crystal & space group & case & theory & remark & result \\
\hline
Sc$_5$HfZn$_6$ & - & thin film exposing the (010) face, film thickness ~14 Å, {110}-oriented with respect to the parent cubic axes, Lu in place of the outermost Sc & DFT-PBEsol & - & mean distance to the nearest neighbour 2.833 Å; height between the outermost atoms 12.05 Å; distance from a replaced site to the nearest atom of the rest of the film 2.846 Å \\
(110) Y$_3$Cu$_2$Zn$_4$ surface & #12 & 7.9 Å thin film & DFT (r2SCAN) & - & mean distance to the nearest neighbour 2.609 Å; distance between the film's outermost nuclei 6.016 Å; shortest distance between two atoms 2.440 Å \\
Mn5Si & P4/mmm & (110) surface, 5.8 Å film & DFT-PBEsol & doubtful & mean distance to the nearest neighbour 2.322 Å; distance between the film's outermost nuclei 4.390 Å; shortest distance between two atoms 2.252 Å \\
UCu2Ge2 & I4/mmm & (100) surface, 6.0 Å film & DFT-PBEsol & - & mean distance to the nearest neighbour 2.506 Å; distance between the film's outermost nuclei 4.265 Å; shortest distance between two atoms 2.361 Å \\
(110) YScCu$_2$ surface & #123 & 7.0 Å thin film & DFT (r2SCAN) & - & mean distance to the nearest neighbour 2.737 Å; distance between the film's outermost nuclei 4.994 Å; shortest distance between two atoms 2.631 Å \\
(100) YTiGe surface & #139 & 4.0 Å thin film & DFT (r2SCAN) & - & mean distance to the nearest neighbour 2.719 Å; distance between the film's outermost nuclei 2.369 Å; shortest distance between two atoms 2.621 Å \\
Li2HfBr6 & P-31m & sheet, 1 layer & HSE06+D3 & - & mean distance to the nearest neighbour 2.634 Å; height between the outermost atoms 3.010 Å; lattice constant a 6.681 Å \\
(11$\bar{2}$0) SrNiCu$_2$ surface & #166 & 4.1 Å thin film & DFT (r2SCAN) & - & mean distance to the nearest neighbour 2.465 Å; distance between the film's outermost nuclei 2.109 Å; shortest distance between two atoms 2.295 Å \\